At the RPBE on r²SCAN+rVV10 geometries level, one nickel atom on an unsupported 1H-WSe$_{2}$ monolayer with a pair of selenium vacancies stacked directly above one another in the two faces (remark: not checked against measurements) shows a barrier to cross the sheet from its landing position of 2.15 eV. At the r²SCAN+rVV10 on rev-vdW-DF2 geometries level, an ordered monolayer of the carboxylic acid C19H38O2 (R-COOH → RCOO* + ½ H2, R = octadecyl) on (111) face of bare iridium (remark: not checked against measurements; a thicker slab probably binds a little more strongly; a small difference, which magnifies errors) shows a grafting energy per additional molecule between grafting densities of 3.93 and 4.49 nm⁻² (negative = favourable) of -3.2 eV and a grafting energy per additional molecule between grafting densities of 4.49 and 5.24 nm⁻² (negative = favourable) of -0.3 eV. According to r²SCAN with HSE06 band edges, Co at an interstitial site in rutile (titanium dioxide) (remark: a lower state may be missing; a further charge may be stable) has a q$_{max}$ (stable charge states) of 4 e and a lower end of the stable charge-state range of 0.00 e. At the rev-vdW-DF2 level, NH/TaSi$_{2}$(10$\bar{1}$2) adlayer system with Si termination (surface cell area 1.53 nm²) (remark: the surface itself rearranges; lies above a mixture of thinner and denser layers in rev-vdW-DF2) shows a Φ(θ = 7.9 nm⁻²) of 3.45 eV and an average net Bader charge on each adsorbate at 7.9 nm^-2 of -1.40 e. According to r2SCAN, N on O's site next to interstitial Zn in wurtzite ZnO (P63mc) (charge +1, atom: O with 5 Zn at 2.01 to 2.32 Å, 2.3 Å from the defect) has a ground-state q$_{Bader}$(O) of -1.29 e and a Δq$_{Bader}$(O) relative to the pristine bulk of -0.02 e. According to transition-state theory on rev-vdW-DF2//r²SCAN+rVV10, the etch step (*O)3SiF + H2O(g) + H2O(g) → (*O)2SiF(OH) + *OH + H2O(g) (H2O breaking the Si-O back bond, with a second H2O as the proton's relay) on OH-terminated SiO$_{2}$(101) (α-cristobalite, single silanols, 4.9 OH nm⁻²) (1.63 nm² surface cell) (remark: r2SCAN+rVV10 missed its lab check on barriers; the products lie above the transition state) has a log10 of the forward rate constant (s⁻¹) at 25 °C, starting from the adsorbed reactant of -10.4, a log10 of the forward rate constant (s⁻¹) at 250 °C, starting from the adsorbed reactant of -1.4 and a log10 of the forward rate constant (s⁻¹) at 600 °C, starting from the adsorbed reactant of 3.4. At the PBEsol level, interstitial H in a stack of amorphous HfO2 between TaN(001) electrodes with 4.8 more O per nm² (3.2 Å inside the electrode from interface 1, 8.0×10¹³ per cm²) (remark: one site in one model; includes a wider rearrangement of the stack; only its sign was checked against measurements) shows a change in electron barrier height, ΔΦ$_{B}$,n (positive = higher EWF) of 0.03 eV. According to PBEsol + defect scattering theory, substitutional N (N_Si) in the off-centre configuration in rhodium silicide (RhSi) (#198) (remark: not checked against measurements; only the initial slope, as a whole at.% may add far less) has a residual resistivity increase per at.% of defects, dilute limit of 323 μΩ cm per at.%. According to HSE06 on r²SCAN geometries, a Ga atom (bonded to 6 O; to 5 O without the defect; 2.41 Å from the defect) at interstitial H (charge -1; as a hydroxyl; nearest metals Ga at 2.4 Å, Ga at 2.5 Å, Zn at 2.5 Å, Ga at 2.6 Å and In at 2.7 Å) in amorphous InGaZnO$_{4}$ cooled from the melt at 3 K/ps (remark: such values missed their lab check; a learned potential made the glass; metals trap two of the electrons, and in HSE06 such forms are almost never as stable as charge +1; includes a lasting rearrangement of the glass) has a gallium-71 quadrupolar coupling C_Q of 17.2 MHz. According to B2GP-PLYP-D3(BJ)//ωB97X-D3(BJ), the gas-phase dissociative electron attachment e⁻ + SnMe2(vinyl) → SnMe2⁻ + C2H3 (remark: not checked against measurements) has a thermochemical onset at 0 K of 1.29 eV. According to HSE06 on r²SCAN+rVV10 geometries, HfO$_{2}$, polar orthorhombic phase (Pca21) ((101) thin film, 0% biaxial misfit strain, collective polarization reversal with O²⁻ moving across the cation layers, via space group Pbcm) (remark: not checked against measurements) has a ferroelectric switching barrier of 201.1 meV per formula unit. According to PBEsol ΔSCF on r²SCAN+rVV10 geometries, a surface Si atom (bonded to Si and 3 Ti, and to 2 Si of the adsorbate; 0.1 Å above the adsorbate-free surface's top heavy atom) beside reacted Si2H6 (split into 2 × SiH3 (on Si and Ti)) on pristine (001) facet of C54-type TiSi$_{2}$ (adsorbed at a surface density of 0.64 × 10¹⁴ per cm²) (remark: its lab check passed, but had no case like this; the thin slab distorts; the surface is metastable, as it has a lower form; other products may be lower) has a Si 2p3/2 binding energy (referenced to the Fermi level, calibrated to one measured line) of 99.66 eV and a ΔE$_{B}$(Si 2p3/2) relative to the substrate line of 0.50 eV. At the rev-vdW-DF2//r²SCAN+rVV10 level, bis(acetylacetonato)dicarbonylruthenium adsorbed on β-Si3N4(0001) with 6.0 OH and 6.0 NH per nm² (1.50 nm² cell) (remark: not checked against measurements; the slab has a lower form) shows an adsorption energy for molecular (undissociated) adsorption, negative if favorable of -0.74 eV. According to PBE0-D3(BJ), gaseous Ca(dmamp)2 (dmamp: 1-dimethylamino-2-methyl-2-propoxo) has a dipole moment of 3.68 D, a HOMO level of -5.85 eV, a calculated HOMO–LUMO gap of 5.35 eV, a zero-point vibrational energy of 1043.6 kJ mol⁻¹, a S⦵(298 K) of 648 J/(mol K) and a harmonic ν̃ of the most intense IR band of 2989 cm⁻¹. At the ωB97X-D3(BJ) level, gaseous AlMe(NEt2)⁻ (singlet, anion of: (diethylamido)(methyl)aluminium) shows an Al(center)–C(ligand) distance of 2.054 Å, an Al–N distance of 1.876 Å and a C–Al–N valence angle of 100 degrees. At the PBEsol level, the band of the bend of OH bonded to Si (mixed with the motion of the slab's own bonds; 2 modes per cell) at the reacting site before the step O-H* + Hf(NEtMe)4 → O-Hf(NEtMe)3* + HNEtMe on fully passivated Si(100)-2×1 with one OH on each dimer atom along one side of the row and one H on each along the other (cell area 1.2 nm²) (remark: not checked against measurements; rough, from few k-points) shows an IR band intensity per simulation cell (sum over both field directions parallel to the surface) of 220 km/mol. At the HSE06+D3(BJ)//r²SCAN+rVV10 level, F_1 on clean AlN(10$\bar{1}$0) (remark: not checked against measurements) shows an adatom binding energy relative to the free atom (negative = bound) of -4.569 eV. At the r²SCAN ΔSCF on r²SCAN+rVV10 geometries level, a C atom (in CH3In; bonded to 3 H and In) of reacted InMe3 (split into CH3In (on Cu) and 2 × CH3 (on Cu)) on clean (111) surface of copper (adsorbed at a surface density of 1.14 × 10¹⁴ per cm²) (remark: not checked against measurements; other products may be lower; the hole is probably overscreened in this small cell; a charge-transfer final state, so the main line may lie higher) shows a shift in carbon 1s binding energy from that of carbon bonded to 3 H and In in trimethylindium vapour, on adding the work function of the surface without the adsorbate of -0.58 eV and a final-state (screening) part of the C 1s shift (relative to C bonded to 3 H and In in gaseous InMe3, after adding the adsorbate-free surface's work function) of -2.07 eV. At the HSE06 (relaxed in HSE06) level, N on O's site in amorphous In-Ga-Zn oxide (In:Ga:Zn = 3:2:1) (at an O site originally bonded to Ga at 1.87 Å, Zn at 2.04 Å, Zn at 2.09 Å, In at 2.10 Å) (remark: a learned potential made the glass; not checked against measurements, and a related check on crystals missed; the RPA puts such levels lower in energy; one site in one model; includes a lasting rearrangement of the glass) shows a transition level ε(+/−) measured down from the CBM of 1.15 eV. According to r²SCAN+rVV10, the removal of one surface atom as AlCl2(g) on initially unpassivated aluminum (100) surface with chlorine adsorbed to an areal density of 9.4 atoms/nm² (1.27 nm² surface cell) (remark: not checked against measurements; a rebuilt layer, which a real surface needn't reach; an upper bound) has a removal energy of the most easily removed site found, with surface species providing any ligands of 2.39 eV. At the HSE06 level, S on O's site in HfZrO4 (Pc) (an ordered alloy, in its lowest form at each charge) (remark: not checked against measurements) shows a Fermi level above E$_{V}$ at which the stable charge state changes between +2 and 0, for a hydrostatic volume change of -1.5% of 1.915 eV, a Fermi level above E$_{V}$ at which the stable charge state changes between +2 and 0, for a hydrostatic volume change of +1.5% of 2.009 eV, a thermodynamic transition level ε(+2/0) relative to the valence band maximum under -2% biaxial strain in the (001) plane of 1.949 eV, a thermodynamic transition level ε(+2/0) relative to the valence band maximum under +2% biaxial strain in the (001) plane of 1.996 eV, a (+2/0) charge transition level above the VBM at -1% strain under uniaxial stress along [100] of 1.959 eV and a (+2/0) charge transition level above the VBM at +1% strain under uniaxial stress along [100] of 1.961 eV. According to RPBE//rev-vdW-DF2, the (1 0 2) surface plane of Rh$_{2}$Si (#62) (outer planes as cut: Rh/Si/Si2/Si at depths of 0.0/0.2/0.4/0.6 Å, axes: 5.5 × 3.9 × 7.4 Å) (remark: not checked against measurements) has a work function Φ of 4.70 eV. According to RPBE on r²SCAN+rVV10 geometries, free-standing monolayer 1H-MoS$_{2}$ with a 21.8°, Mo-Mo-bonded 5-7 tilt boundary and one adsorbed Na atom (remark: the same calculation in r2SCAN+rVV10 missed its lab check) has a maximum binding energy over all sites, relative to the free atom (positive = bound) of 2.29 eV, a transition-state energy relative to the isolated atom, for passage through the sheet of 2.64 eV, an energy of the lowest-energy site referenced to the adatom on the pristine sheet of -1.42 eV and a relative energy of the pass-through transition state (zero: adatom on pristine sheet) of 3.51 eV. At the HSE06 on r²SCAN+rVV10 geometries level, Ca-doped polar orthorhombic HfO$_{2}$ (Pca2₁) with Ca on 3.12% of cation sites and charge-compensating vacancies on 1.56% of O sites ((111) epitaxial film, 0% biaxial strain, alloy modeled by one Hf$_{31}$CaO$_{63}$ SQS) (remark: not checked against measurements) shows a calculated E$_{gap}$ (counting any defect levels) of 5.21 eV. According to r²SCAN-D4/SMD//B3LYP-D4 with no outer waters, the aqueous equilibrium [Ce(H2O)9]⁴⁺ + C2H6O7P2²⁻ ⇌ [Ce(C2H6O7P2)(H2O)7]²⁺ + 2 H2O (ligand, in any protonation state: 1-hydroxyethane-1,1-diphosphonate) (remark: the same calculation in ωB97M-V/SMD missed its lab check; the method's mean absolute error on like measurements is 8.8 log units) has a log K for binding at 25 °C of 29.2. According to HSE06-D3(BJ)//r²SCAN+rVV10, the ligand transfer O* + NbF5 → O-NbF4* + F*, which hands F to a top W atom (originally bonded to 5 O) on m-WO$_{3}$(001), clean surface (1.08 nm² surface cell) (remark: not checked against measurements) has a reactant adsorption energy before reaction (negative means binding) of -1.25 eV and a minimum ΔE$_{rxn}$ over the sites sampled (separated reactants → product) of -0.49 eV. At the HSE06 level, B on C's site next to interstitial F in 4H-SiC (P63mc) (in its lowest form at each charge) (remark: not checked against measurements) shows a change in charged-state formation energy at E$_{F}$ = VBM, q = +2, hydrostatic ΔV/V = -1.5% of 291 meV, a change in charged-state formation energy at E$_{F}$ = VBM, q = +2, hydrostatic ΔV/V = +1.5% of -284 meV, a change in defect formation energy at +2% biaxial strain in the (001) plane for charge state +2, with the Fermi level at the VBM of -698 meV, a ΔE$_{form}$ (-1% strain, uniaxial stress ∥ [100], q = +2, E$_{F}$ at VBM, most stable orientation) of 271 meV and a ΔE$_{form}$ (+1% strain, uniaxial stress ∥ [100], q = +2, E$_{F}$ at VBM, most stable orientation) of -124 meV. At the rev-vdW-DF2 on r²SCAN+rVV10 geometries level, one lithium atom on free-standing monolayer 1H-MoTe$_{2}$ with one molybdenum vacancy (remark: not checked against measurements; a trap on the path costs more to leave; assumes that the spin changes freely; leaving the opening costs more) shows a barrier to cross the sheet from its landing position of 0.36 eV. At the HSE06 ΔSCF on r²SCAN geometries level, an O atom (neighbours Zn at 1.87 Å (which has 4 O), Zn at 1.89 Å (4 O), Zn at 1.89 Å (5 O); 1.98 Å from the defect) at an O vacancy (charge +2; the missing O was bonded to 1 Ga and 3 Zn; nearest metals Zn at 1.8 Å, Zn at 2.3 Å, Zn at 2.3 Å, Ga at 2.3 Å and Ga at 3.2 Å) in a-InGaZnO (In:Ga:Zn = 1:1:4) (remark: not checked against measurements; a learned potential made the glass; includes a lasting rearrangement of the glass; without the cell's charged background, about 0.2 eV higher per unit of positive charge) shows a core-electron binding energy shift ΔCEBE of O 1s from the O mean in the defect-free film of -0.74 eV. At the HSE06 on r²SCAN geometries level, β-Ga2O3 (C2/m) with Zr on 8.33% of the Ga sites (3.2×10²¹ cm⁻³) (periodic array of neutral dopants, site beside 6 O, at the undoped r2SCAN lattice, no spin-orbit coupling) (remark: this method missed its lab check) shows an optical m* for n-type carriers of 0.638 m₀ and a bare plasma energy of 2.62 eV. At the ωB97X-D3(BJ) level, gaseous FeOBr⁻ (quintet, anion of: bromooxoiron) shows an ω_1 (harmonic, 4 modes in ascending order) of 118 cm⁻¹, an ω_2 (harmonic, 4 modes in ascending order) of 120 cm⁻¹, an ω_3 (harmonic, 4 modes in ascending order) of 237 cm⁻¹ and an ω_4 (harmonic, 4 modes in ascending order) of 873 cm⁻¹. According to LDA, monoclinic (P21/c) ZrO2 with Sc on 6.25% of the cation sites and compensating vacancies on 1.56% of the O sites (clamped to the polar phase's (001) plane at -2% biaxial strain, in its own lowest orientation, one quasi-random Zr30Sc2O63 cell) (remark: not checked against measurements) has a short lattice constant of the pseudocubic cell of 4.915 Å, an intermediate pseudocubic lattice constant of 5.097 Å and a max(a$_{pc}$, b$_{pc}$, c$_{pc}$) of 5.328 Å.